Simulation summary

r²SCAN ΔSCF on r²SCAN+rVV10 geometries run on amorphous SiO2 surface with OH at an areal density of 4.1 nm⁻², F atom (bonded to B; accepting 2 H bonds from O) of intact adsorbed BF3, coverage 0.69 per nm² (remark: not checked against measurements; one small patch, and a learned potential made the glass; the surface is metastable, as it has a lower form; at best metastable, as a reacted form is lower) finished: F 1s core-level shift (CLS) from the line of F bound to B in gas-phase BF3 = -2.40 eV, initial-state F 1s chemical shift referenced to B-bonded F in the free BF3 molecule = -0.91 eV, final-state relaxation contribution to the F 1s chemical shift from fluorine bonded to boron in the free BF3 molecule = -1.49 eV